Simulation summary

DFT-r2SCAN predicts that the N_O defect in a-In-Ga-Zn-O with a cation ratio of In:Ga:Zn = 3:1:2 (charge +1, as N bonded to an O, with O bonded to In at 2.19 Å, Zn at 2.29 Å, and N bonded to In at 2.15 Å, In at 2.19 Å, In at 2.28 Å) (remark: a learned potential made the glass) has a O-N bond length of 1.511 Å, a highest harmonic wavenumber of the defect's atoms, with the host held of 763 cm-1, a Bader charge of that O of -0.87 e and a Bader charge of that N of -0.87 e. RPBE//rev-vdW-DF2 gives CH₃N(CH)CH₂CN(CH₃)CH₃(ads) on Co(0001) (remark: the same calculation in rev-vdW-DF2 missed its lab check) a formation energy (against CH4(g), NH3(g) and H2(g)) of 9.36 eV. ωB97X-D3(BJ) predicts that gaseous RhCp(SMe2) (name: (cyclopentadienyl)(dimethyl sulfide)rhodium) (remark: a ground state's spin is unsure) has a Hirshfeld charge on the Rh atom of 0.10 e, a Hirshfeld charge on the cyclopentadienyl ligand of -0.26 e, a Hirshfeld charge on the dimethyl sulfide ligand of 0.16 e, a Hirshfeld spin population on the Rh atom of 1.53, a Hirshfeld spin population on the cyclopentadienyl ligand of 0.36 and a Hirshfeld spin population on the dimethyl sulfide ligand of 0.11. optB88-vdW//r2SCAN+rVV10 predicts that the reaction [CHO2]* + Mo(CO)6 → [CHO2]Mo(CO)5* + CO at a full inhibitor layer of HCOOH (bound by HCOOH + OH* → CHO2* + H2O; 4.1 per nm²) on amorphous SiO₂ with 4.1 OH per 100 Å² of surface (1.45 nm² surface unit cell) (remark: not checked against measurements; from a constrained structure, not a true saddle; one patch of a glass that a learned potential made; the slab has a lower form) has a transition-state energy (relative to the separated reactants) of 0.66 eV and an activation barrier (from the adsorbed state) of 1.36 eV. r2SCAN-D4//PBE0-D3(BJ) predicts that the gas-phase reaction W(NEtMe)6 → WH(NEtMe)5 + MeN=CHMe (remark: not checked against measurements) has an activation enthalpy at 298 K (one step) of 224.9 kJ/mol. r2SCAN+rVV10 gives the reaction [C4H12NSi]* + Hf(NMe2)4 → NMe2* + [C4H12NSi]Hf(NMe2)3* (Hf(NMe2)4 = tetrakis(dimethylamido)hafnium) at a full inhibitor layer of (dimethylamino)trimethylsilane (bound by SiMe3(NMe2) → SiC4H12N* + CH3*; 0.9 per nm²) on bare amorphous Al2O3 (1.11 nm² cell) (remark: not checked against measurements; a higher saddle may lie on the way; an unconfirmed saddle; one patch of a glass that a learned potential made) a transition-state energy (relative to the separated reactants) of 0.02 eV and an activation barrier (from the adsorbed state) of 1.12 eV. r2SCAN-D4/SMD//B3LYP-D4 predicts that the breaking of the P–O linkage by HF in water for phosphosilicate glass modeled as the PO(OH)₂-OSi(OH)₃ cluster (associative attack at 1 molar etchant, with 3 more water molecules included explicitly) (remark: this method missed its lab check) has a Gibbs energy barrier at 25 °C (largest rise from the reactants or any minimum reached first) of 103.8 kJ/mol and a log10 of the Eyring rate per bond in s⁻¹ (25 °C, 1 mol/L of etchant) of -5.4. LAK on r2SCAN geometries predicts that an O atom (bonded to 3 In; 3.95 Å from the defect) at interstitial H (charge -1; as a hydroxyl; nearest metals Zn at 2.3 Å, Ga at 2.4 Å, In at 2.6 Å, In at 2.6 Å and In at 2.9 Å) in amorphous 10:1:1 indium-gallium-zinc oxide (remark: such values missed their lab check; a learned potential made the glass; it may ionize in a larger cell; metals trap two of the electrons, and in HSE06 such forms are almost never as stable as charge +1; includes a lasting rearrangement of the glass) has a quadrupole coupling C_Q of ¹⁷O of 4.65 MHz.